Simulation summary

Within a mean-field microkinetic model on r2SCAN+rVV10//rev-vdW-DF2 (worse than guessing on published processes), thermal MoCp2Cl2/Zn(C2H5)2 ALD of Mo on Mo(110) (doses: 10 Pa for 2 s then 100 Pa for 10 s, with 5 s purges) (remark: this model missed its lab check; the precursor already loosens a ligand as it lands; the model has no sink for the precursor's carbon, so any that stays limits growth; no growth of Mo, with solid C favoured; that may be false, as this functional puts deposition too far uphill) is found to have a net areal density of Mo atoms added per cycle at 300 °C of 0.00 atoms/nm² and a net areal density of Mo atoms added per cycle at 400 °C of 0.00 atoms/nm².

Within a mean-field microkinetic model on optB88-vdW//rev-vdW-DF2 (worse than guessing on published processes), thermal ALD of MoSi2 on Si-terminated hexagonal MoSi2(10-11) from MoF6, then SiCl4, then H2 (doses: 10 Pa for 2 s then 100 Pa for 10 s then 100 Pa for 10 s, with 5 s purges) (remark: this model missed its lab check; saturation is unsure, as dense layers rebuild the surface; no growth of MoSi2; that may be false, as this functional puts deposition too far uphill) is found to have a net areal density of Mo atoms added per cycle at 100 °C of 0.00 atoms/nm², a net areal density of Si atoms added per cycle at 100 °C of 0.00 atoms/nm², a net areal density of Mo atoms added per cycle at 300 °C of 0.00 atoms/nm², a net areal density of Si atoms added per cycle at 300 °C of 0.00 atoms/nm², a net areal density of Mo atoms added per cycle at 400 °C of 0.13 atoms/nm² and a net areal density of Si atoms added per cycle at 400 °C of 0.00 atoms/nm².

Within a mean-field microkinetic model on optB88-vdW//rev-vdW-DF2 (worse than guessing on published processes), thermal atomic layer deposition of Mo5Si3 from MoF5, followed by SiH4 and then H2, on the Si-terminated Mo5Si3(110) surface (doses: 10 Pa for 2 s then 100 Pa for 10 s then 100 Pa for 10 s, with 5 s purges) (remark: this model missed its lab check; growth from the precursor alone may be false; some by-products' volatility is assumed; saturation is unsure, as dense layers rebuild the surface; self-limited growth, off the film's composition; the outcome rests on a by-product's vapour pressure, which is very unsure) is found to have a net areal density of Mo atoms added per cycle at 200 °C of 0.45 atoms/nm² and a net areal density of Si atoms added per cycle at 200 °C of 0.89 atoms/nm².